Calculated properties

compound & symmetry & system & theory & perpendicular strain ε⊥ along the (0001) normal [%] \\
\hline
Cu₃TeS₃Cl & R3m & -1.6% biaxial strain in the (0001) plane & DFT-PBE & 1.175 \\
MoWS₃Se & R3m & -1.5% biaxial strain in the (0001) plane & rev-vdW-DF2 & 0.924 \\
Ag₅As & R32 & -1.6% biaxial strain in the (0001) plane & DFT-PBEsol & 1.748 \\
NiCo₃Si₄ & R3 & +1.5% biaxial strain in the (0001) plane & DFT-PBE & -1.075 \\
InGaSb₂ & P3m1 & +2% biaxial strain in the (0001) plane & DFT (LDA) & -0.949 \\
In₂Ni₄MnSc & R3̄m & +1.5% biaxial strain in the (0001) plane & DFT-PBE & -0.887 \\
ZrSiC₂ & P3m1 & +0.8% biaxial strain in the (0001) plane & DFT-r2SCAN & -0.394 \\
Hf4ZrSe10 & P-3m1 & +1.2% biaxial strain in the (0001) plane & PBE+D3(BJ) & -0.477 \\